Simulation summary

| Compound | Space group | Theory | Shear modulus [GPa] | Young modulus [GPa] |
|---|---|---|---|---|
| LiMoO2 | R-3m | r2SCAN+U | 37 | 98 |